Q: What does r2SCAN + spin-orbit coupling give for conduction electrons in AgSbS (space group Pnma, no. 62) (remark: The undoped crystal's own electrons and holes change the coefficient by 10 μV/K or more up to 10¹⁸ per cm³ at 300 K, up to 10¹⁹ at 600 K and up to 10²⁰ at 900 K, and the second set's often at heavier doping and lower temperature too. Those values hang on the gap, and on giving electrons and holes the same relaxation time. r2SCAN usually makes a gap too narrow. HSE06 gives these bands a gap of 0.70 eV)?
A: The Seebeck coefficient at 300 K and a carrier concentration of 1e+18 cm⁻³ is -507 μV/K, the Seebeck coefficient at 300 K and a carrier concentration of 1e+19 cm⁻³ is -328 μV/K, the Seebeck coefficient at 300 K and a carrier concentration of 1e+20 cm⁻³ is -136 μV/K and the Seebeck coefficient at 300 K and a carrier concentration of 1e+21 cm⁻³ is -24 μV/K.

Q: What does DFT (r2SCAN) give for SmMoO4F (space group P21/c) (at 600 K)?
A: The wavenumber below which modes carry 50% of the heat in a polycrystal with 100 nm grains is 53 cm-1 and the wavenumber below which modes carry 90% of the heat in a polycrystal with 100 nm grains is 791 cm-1.